Calculated properties

DFT-r2SCAN predicts that the (100) surface of LaCoGe3 (I4mm) (8.6 Å film) has a mean NN distance of 2.473 Å, a slab thickness between the outermost nuclei of 6.677 Å and a shortest interatomic contact of 2.249 Å.
DFT-r2SCAN predicts that a (110) slab of pyrite-type RhO$_2$ (3.4 Å thin film) has a mean NN distance of 1.875 Å, a slab thickness between the outermost nuclei of 3.093 Å and a shortest interatomic contact of 1.864 Å.